Calculated properties

Ti4Pd5Zn in P4/mmm / r²SCAN / volume 15.1 A^3/atom
ScNi5Zn7 in Imm2 / r²SCAN / EFG tensor eigenvalue Vzz for Sc 1.06 ×10²¹ V/m² / Sc quadrupolar asymmetry parameter ηQ 0.33 / unsigned quadrupole coupling constant (QCC) of Sc 5.64 MHz / highest ν_NQR(Sc) 1.20 MHz
K2SeF6 in P-3m1 / HSE06 / theoretical direct band gap 5.73 eV / theoretical band gap in the presence of spin-orbit coupling 5.22 eV
Y3Pd in Pnma / r²SCAN / ⟨V_Bader⟩(Y) 24.8 Å^3 / ⟨V_Bader⟩(Pd) 38.7 Å^3
Ca3Ni2Si7 in Cmmm / r²SCAN / hyperbolic bandwidth 0.00 eV / average interband ε₂ between 800 and 2500 nm 31
Co3Rh2 in C2/m / r²SCAN / CIE L* 85 / a* value -1 / CIE b* 2 / C* 2
CaPd9Sb2 in P4/mmm / r²SCAN / ρλ figure of merit along the worst transport axis 30.0 ×10⁻¹⁶ Ω m²
Na6ZnO4 in P6_3mc / r²SCAN / electron DOS effective mass 0.35 m_0 / Nc at 300 K 5.1e+18 cm⁻³ / energy separation between the two lowest conduction bands 3.08 eV / mh 4.8 m_0 / valence band DOS mass 5.4 m_0 / VB effective density of states at 300 K 3.2e+20 cm⁻³